{"compound": "m-HfO₂", "system": "vacancy–Si defect pair (Vac_O–Si_Hf), charge 0, at a 3-fold site of O, C1 symmetry, atom: the defect's Si, with 3 O as neighbours", "method": "HSE06 at r2SCAN's lattice", "highest local vibrational mode (LVM) frequency with only this atom allowed to move [cm^-1]": 493}
{"compound": "surface-bound CH₃CH₂CH₃ on silicon-terminated C54-TiSi₂(111)", "method": "rev-vdW-DF2", "internal C-C bond length of the adsorbate [angstrom]": 1.53}
{"compound": "low-density non-crystalline InGaZnO₄ (mass density 5.53 g/cm³)", "system": "O atom (bonded to 3 In and 1 Ga at 1.81 to 2.38 Å), quenched sample no. 3, free of defects", "method": "r²SCAN", "remark": "such values missed their lab check; a learned potential made the glass", "electric quadrupole coupling constant C_Q of the O-17 nucleus [MHz]": -3.73, "EFG tensor asymmetry": 0.38}
{"compound": "ruthenium–cesium neutral-atom pair in isolation", "system": "minimum-energy electronic state among those found", "method": "scalar-relativistic r2SCAN", "excitation energy from the lowest to the next electron configuration found at 0.35 Å [eV]": 0.96, "excitation energy from the lowest to the next electron configuration found at 0.4 Å [eV]": 0.59, "excitation energy from the lowest to the next electron configuration found at 0.6 Å [eV]": 0.22, "excitation energy from the lowest to the next electron configuration found at 0.7 Å [eV]": 0.67, "excitation energy from the lowest to the next electron configuration found at 0.8 Å [eV]": 0.05, "excitation energy from the lowest to the next electron configuration found at 1.3 Å [eV]": 0.85}
{"compound": "bare Si(100), with buckled dimers (p(2×2))", "system": "surface Si atom (bonded to 3 Si, and to In of the adsorbate; 0.4 Å below the adsorbate-free surface's top heavy atom; one of 2 alike) beside reacted InCl3 (split into In (on Si) and 3 × Cl (on Si)), coverage 0.85 per nm²", "method": "PBEsol ΔSCF on r2SCAN+rVV10 geometries", "remark": "its lab check passed, but had no case like this; other products may be lower", "Si 2p3/2 BE (vs. E_vac of the adsorbate-free surface, one-point calibration to experiment) [eV]": 104.41, "binding energy offset of the silicon 2p3/2 photoemission peak from the substrate's own peak [eV]": 0.06}
{"compound": "a free-standing (110) film of 6 cation layers cut from tetragonal (P42/nmc) Hf0.5Zr0.5O2", "system": "indexed on a 3.6 × 3.6 × 5.2 Å cell, Hf and Zr in alternate planes, with 2 H2O taken up on each face per 26 Å² cell", "method": "r2SCAN on r2SCAN+rVV10 geometries", "remark": "not checked against measurements; it may have no barrier to the lower form; sensitive to the arrangement of H; only metastable", "unsigned vacuum potential jump ΔV_vac between opposite faces [eV]": 0.01}
{"compound": "clean Ru(0001)", "system": "tetrakis(dimethylamido)hafnium adsorbed on a full inhibitor layer of 1,2,4-triazole (bound by triazole → C2H3N3*; 3.8 per nm²), 1.57 nm² slab cell, gas phase at 10 Pa", "method": "transition-state theory on optB88-vdW//r2SCAN+rVV10", "remark": "not checked against measurements; with estimated vibrations", "log₁₀ of the equilibrium fractional surface coverage of the undissociated molecule at 250 °C, reactions excluded": -6.1}
{"compound": "one Al atom on free-standing monolayer 1H-TaS2 with one S vacancy in the upper face", "system": "where it lands from below", "method": "rev-vdW-DF2", "Bader partial charge of aluminum [e]": 1.08, "Hirshfeld atomic spin moment, Al [μ_B]": 0.00, "net spin magnetization [μ_B]": 0, "minimum Al–S distance [angstrom]": 2.51, "minimum Al–Ta distance [angstrom]": 3.20}
{"compound": "4H-SiC", "space_group": "P6₃mc, No. 186", "system": "C-site Al (Al_C), polytype 4H, site C_h, q = -1, carrier scattering excluded, direction-averaged", "method": "HSE06 (partly with r2SCAN force constants) + T-matrix and Boltzmann transport", "remark": "the same calculation in r2SCAN missed its lab check on dopants that give free carriers; the defect's scattering is probably a little low; from a small supercell, whose images affect the defect strongly", "threshold defect concentration (10% decrease in lattice thermal conductivity κ_lat, 300 K) [cm⁻³]": 3.7e+18, "threshold defect concentration (50% decrease in lattice thermal conductivity κ_lat, 300 K) [cm⁻³]": 7.4e+19}
{"compound": "a shorted capacitor of wurtzite ZnO (0001) between Ru(0001) electrodes", "system": "8 cation planes thick, hcp Ru strained to fit the film, abrupt single-domain model", "method": "PBEsol on r2SCAN+rVV10 geometries", "remark": "the same calculation in r2SCAN+rVV10 missed its lab check; carriers spilled into the film in r2SCAN+rVV10, so barriers and fields reflect a pinned band edge, not the interface; includes any change in the interface's bonding", "ΔφBn on switching P from pointing toward the electrode to pointing away from it [eV]": -0.90}
{"compound": "amorphous indium gallium zinc oxide (In:Ga:Zn = 1:1:2 in atomic ratio) with interstitial hydrogen", "system": "charge state q = +1, hydroxyl with r(O–Zn) = 2.01, 2.08 Å, r(O–In) = 2.36 Å and r(H···O) = 2.63 Å to the next O", "method": "r²SCAN", "remark": "a learned potential made the glass; this method's wavenumbers just missed their lab check", "harmonic O-H stretching frequency [cm^-1]": 3682, "O-H bond length [angstrom]": 0.970, "Bader net charge on hydrogen [e]": 0.58}
{"compound": "MoSe₂/WSe₂/MoSe₂ trilayer with AbA CaC AcA stacking (bottom to top)", "system": "stacking sequence read from the bottom up, capital letters denote anions, lattice-matched by strain", "method": "rev-vdW-DF2 with spin-orbit coupling", "remark": "not checked against measurements", "fraction of the CBM state localized on layer 2 from the bottom [%]": 42, "fraction of the CBM state localized on layer 3 from the bottom [%]": 36}
{"compound": "ZnO (space group P6_3mc) doped with 5.9×10²⁰ cm⁻³ of Se replacing 1.39% of the O atoms", "system": "periodic dopants in the neutral charge state, lattice vectors of the r2SCAN-relaxed undoped host", "method": "r²SCAN", "remark": "not checked against measurements", "mean normal strain (εxx + εyy + εzz)/3 on freeing the cell [%]": 0.296, "relative change in lattice parameter c on relaxing the cell [%]": 0.338, "in-plane lattice strain (⊥ c) on relaxing the cell [%]": 0.275, "relative change in lattice parameter per unit dopant concentration [Å³]": 5.03, "calculated lattice-strain component of ΔEg upon doping [eV]": -0.014}
{"compound": "Zn-W co-doped m-ZrO₂ (P21/c), 3.12 cat% Zn and 3.12 cat% W", "system": "fully relaxed, single Zr₃₀ZnWO₆₄ SQS", "method": "r²SCAN", "remark": "not checked against measurements", "shortest edge length of the pseudo-cubic unit cell [angstrom]": 5.144, "intermediate axis length of the pseudocubic unit cell [angstrom]": 5.211, "longest pseudocubic axis [angstrom]": 5.325}
{"compound": "monoclinic (P21/c) Hf0.5Zr0.5O2 with La on 12.5% of the cation sites, Ce on 6.25% of the cation sites and compensating vacancies on 3.12% of the O sites", "system": "stress-free, one quasi-random Hf13Zr13La4Ce2O62 cell", "method": "DFT-LDA", "remark": "not checked against measurements", "calculated electronic band gap (counting any defect levels) [eV]": 2.04}
{"compound": "SiH4 adsorbed on fluorinated MgO(111), with 13.1 bridging F per nm²", "system": "coverage 1.09 per nm², intact", "method": "r2SCAN+rVV10", "surface deformation energy [eV]": 0.00, "adsorbate strain energy (distortion/interaction analysis) [eV]": 0.00, "adsorbate-slab interaction energy, excluding deformation energies [eV]": -0.16, "ΔEc,nl on adsorption (nonlocal dispersion term) [eV]": -0.11, "zero-point energy change upon adsorption (ΔZPE) [eV]": 0.03, "harmonic wavenumber of the highest-frequency adsorbate mode [cm^-1]": 2238}